Within hybrid DFT (HSE06), the point defect Si_Al (next to 2 Al, 4 B and 8 Fe) in Fe4Al3B2 [P4/mmm, no. 123] (on 1 of 12 sublattice sites) is found to have a density of states within about 0.4 eV of the Fermi level of 0.145 states/eV per atom.
Zr3TaN [Pm-3m, no. 221] was studied in TM, where its density of states within about 0.4 eV of the Fermi level equals 0.667 states/eV per atom.
Within DFT (PBEsol), the point defect P_N in Ba2RhAgN [P4/mmm, no. 123] (on 1 of 6 sublattice sites) is found to have a density of states within about 0.4 eV of the Fermi level of 0.409 states/eV per atom.
The point defect Ta_Te in Ag2TeSe4 [Pbam, no. 55] (on 1 of 4 sublattice sites) was studied in DFT (PBEsol), where its density of states within about 0.4 eV of the Fermi level equals 0.451 states/eV per atom.
Vanadium on the Zr site in HfZrMoZn [P4mm, no. 99] (on 1 of 8 sublattice sites) was studied in DFT (r2SCAN), where its density of states within about 0.4 eV of the Fermi level equals 0.808 states/eV per atom.
The point defect Li_Mg in Mg4Co [I4/m, no. 87] (on 1 of 20 sublattice sites) was studied in hybrid DFT (HSE06), where its density of states within about 0.4 eV of the Fermi level equals 0.289 states/eV per atom.
Within DFT (r2SCAN), VCoNi2 [P4/mmm, no. 123] (remark: doubtful: the average over energy may be far from the value at the Fermi level itself, and can even change the other way) is found to have a density of states within about 0.4 eV of the Fermi level of 0.983 states/eV per atom.
The point defect Zr_Hf (next to 2 Se and 4 Te) in Hf4SSe4Te3 [P1, no. 1] (on 1 of 8 sublattice sites) was studied in rVV10 (remark: doubtful: it relaxed to a cell whose proportions differ from the given one's by over 8%), where its density of states within about 0.4 eV of the Fermi level equals 0.228 states/eV per atom.
VZn3Pt5 [Imm2, no. 44] was studied in AM05, where its density of states within about 0.4 eV of the Fermi level equals 0.672 states/eV per atom.
Within MS-PBEl, the neutral point defect V_As in Sc3AsTe3 [P21/m, no. 11] (28-atom supercell) is found to have a density of states within about 0.4 eV of the Fermi level of 0.255 states/eV per atom.
NiAu5Cu6 [Cmmm, no. 65] was studied in N12, where its density of states within about 0.4 eV of the Fermi level equals 0.317 states/eV per atom.
A neutral Si vacancy in MgNiSi [I4/mmm] (30-atom cell) was studied in BEEF-vdW, where its density of states within about 0.4 eV of the Fermi level equals 0.494 states/eV per atom.
Within r²SCAN+SOC, Br substituting for S (next to 1 Ag and 3 Ni) in Ni6AgS8 [R-3] (1 in 16) is found to have a density of states within about 0.4 eV of the Fermi level of 0.551 states/eV per atom.
Within DFT (r2SCAN), hP16-tungsten triboride [P63/mmc, no. 194] is found to have a density of states within about 0.4 eV of the Fermi level of 0.084 states/eV per atom.
Within DFT (PBEsol), the neutral point defect V_Zr (3-fold site) in Zr4GaC3 [P63/mmc, no. 194] (48-atom supercell) is found to have a density of states within about 0.4 eV of the Fermi level of 0.290 states/eV per atom.
Within vdW-DF3-opt1, TaWMo4RuIr [Pmm2, no. 25] is found to have a density of states within about 0.4 eV of the Fermi level of 1.025 states/eV per atom and an energy of mixing from W2Mo4RuIr and Ta2Mo4RuIr in the Pmmm structure of -4.414 meV/atom.
Within DFT (LDA), Sr2IrPt3Al4 [C222, no. 21] is found to have a density of states within about 0.4 eV of the Fermi level of 0.473 states/eV per atom.
The neutral point defect V_Ti (site 1 of 4) in Ti4TaRu3Cu2 [Cm, no. 8] (30-atom supercell) was studied in hybrid DFT (HSE06), where its density of states within about 0.4 eV of the Fermi level equals 0.505 states/eV per atom.
Within BEEF-vdW, a neutral Rh vacancy in SrCa3Rh [P-1] (30-atom cell) is found to have a density of states within about 0.4 eV of the Fermi level of 0.809 states/eV per atom.
Ba substituting for Sr (site 2 of 2) in Sr3Ti2RuO9 [P-3m1] (1 in 6) was studied in r²SCAN+rVV10, where its density of states within about 0.4 eV of the Fermi level equals 0.153 states/eV per atom, its spin polarisation near the Fermi level equals -97.99 %, its net spin moment of the cell equals 4 μB and its largest spin moment on one atom equals 1.276 μB.
Within hybrid DFT (HSE06), the neutral point defect V_Sc (site 1 of 2) in Sc6Sb5Se [C2/m, no. 12] (36-atom supercell) is found to have a density of states within about 0.4 eV of the Fermi level of 0.148 states/eV per atom.
The point defect Hf_Zr in YZr3N4 [Pm-3m, no. 221] (on 1 of 12 sublattice sites) was studied in BEEF-vdW, where its density of states within about 0.4 eV of the Fermi level equals 0.303 states/eV per atom.
Within hybrid DFT (HSE06), Ta substituting for Nb in NbMoRuC [P-6m2] (1 in 8) is found to have a density of states within about 0.4 eV of the Fermi level of 0.462 states/eV per atom.
Within WC, SrAu4In [F-43m] is found to have a density of states within about 0.4 eV of the Fermi level of 0.483 states/eV per atom, a shear modulus (Hill average) of 19.50 GPa, a Young's modulus (Hill average) of 54.86 GPa, an elastic constant C11 of 114.9 GPa, an elastic constant C12 of 89.47 GPa and an elastic constant C44 of 25.99 GPa.